First-principles data

Task: estimate the r2SCAN+rVV10 result for LaCrGe3 (P63/mmc) (-2% biaxial strain in the (0001) plane) (remark: doubtful).
Answer: E_strain 12.96 meV/atom and mean in-plane stress (negative in compression) -5.599 GPa

Q: What does TPSS give for LuGaO3 (P63/mmc) ((0001) biaxial strain, ε_∥ = +1%, ε_⊥ = 0) (remark: doubtful)?
A: The E_strain is 2.465 meV/atom and the mean in-plane stress (negative in compression) is 3.732 GPa.

Task: estimate the PET-OMAD-S+D3(BJ) (machine-learned potential) result for In3GaTe2Se2 (P3m1) (-0.5% biaxial strain in the (0001) plane).
Answer: E_strain 0.311 meV/atom and mean in-plane stress (negative in compression) -0.368 GPa

Q: What does PET-OMAD-S (machine-learned potential) give for Ge9Si (I-4m2) ([100], [001] shear strain component = +0.75%)?
A: The E_strain is 0.226 meV/atom and the shearing stress is 0.407 GPa.

Q: What does PET-OMat-S (machine-learned potential) give for Sr6Ru2ZnO12 (C2/m) ((001) biaxial strain, ε = +2.25%)?
A: The E_strain is 6.221 meV/atom and the mean in-plane stress (negative in compression) is 3.008 GPa.

Q: What does GGA-PBEsol give for CaMg2Bi2 (P-3m1) (under uniaxial strain of -4.5% in the [11-20] direction, other dimensions fixed)?
A: The E_strain is 15.21 meV/atom and the uniaxial stress σ (positive in tension) is -3.653 GPa.

Q: What does PET-OMat-S (machine-learned potential) give for Sr2MgIrO6 (Fm-3m) ((111) biaxial strain, ε = +1%)?
A: The E_strain is 1.799 meV/atom and the mean in-plane stress (negative in compression) is 2.291 GPa.

Q: What does r²SCAN give for ZrTi2Nb2N5 (R3m) (-3.6% uniaxial deformation along [0001])?
A: The E_strain is 11.87 meV/atom and the uniaxial stress σ (positive in tension) is -10.02 GPa.

Task: estimate the PET-MAD-S 1.6 (machine-learned potential) result for CsCl-type MgTl ((001) biaxial strain, ε = +1.5%).
Answer: E_strain 0.686 meV/atom and mean in-plane stress (negative in compression) 0.302 GPa

Q: What does MACE-MPA-0 (machine-learned potential) give for a two-dimensional crystal of WPI (in-plane strain: +1.5%, biaxial)?
A: The E_strain is 5.660 meV/atom and the mean normal membrane stress (tension positive) is 1.632 N/m.

Q: What does PET-OMat-S (machine-learned potential) give for FeNi7 (Cmmm) (+1.2% uniaxial strain along [001])?
A: The E_strain is 1.176 meV/atom and the uniaxial stress σ (positive in tension) is 2.816 GPa.

Q: What does PET-OMat-S (machine-learned potential) give for Sr2ZrSnO6 (P4/m) ((110) biaxial strain, ε_∥ = +1%, ε_⊥ = 0)?
A: The E_strain is 3.091 meV/atom and the mean in-plane stress (negative in compression) is 3.448 GPa.

Q: What does SevenNet-0 (machine-learned potential) give for GeScSbSe2Te2 (I-4m2) (+2.4% uniaxial deformation along [001])?
A: The E_strain is 3.777 meV/atom and the uniaxial stress σ (positive in tension) is 1.680 GPa.

Task: estimate the MACE-MPA-0 (machine-learned potential) result for CuAlC2O6 (R-3) ((0001) biaxial strain, ε = +0.75%).
Answer: E_strain 0.875 meV/atom and mean in-plane stress (negative in compression) 1.901 GPa

Task: estimate the PET-OMat-S (machine-learned potential) result for NaLiV2O6 (C2/c) ((001) biaxial strain, ε = +2%).
Answer: E_strain 1.380 meV/atom and mean in-plane stress (negative in compression) 0.702 GPa

Q: What does PET-OMat-S (machine-learned potential) give for PbSi7C8 (R3m) ((0001) biaxial strain, ε_∥ = +1%, ε_⊥ = 0)?
A: The E_strain is 3.267 meV/atom and the mean in-plane stress (negative in compression) is 4.533 GPa.